Compound; System; Method; Remark; Quadrupole interaction constant C_Q of the ⁷¹Ga nucleus [MHz]; EFG tensor asymmetry
a-In–Ga–Zn–O with cation ratio In:Ga:Zn = 1:3:6; "Ga atom (with a share of the trapped electrons; neighbours O at 1.84, 1.93 and 1.95 Å; nearest metal Zn at 2.34 Å; 1.53 Å from the defect) at an O vacancy (charge 0; the missing O was bonded to 1 Ga and 2 Zn; nearest metals Ga at 1.5 Å, Zn at 1.6 Å, Zn at 2.6 Å, Ga at 2.9 Å and Zn at 3.7 Å)"; r2SCAN; "such values missed their lab check; a learned potential made the glass; includes a lasting rearrangement of the glass"; -31.1; 0.21